Computed values

Formula	Space group	Functional	Energy of mixing from CdCl2 and CdBr2 in the P-4m2 structure [meV/atom]	Hole mass (harmonic mean over directions) [m_e]
Cd2BrCl3	Fmm2	PBE+D3(BJ)	1.565	1.196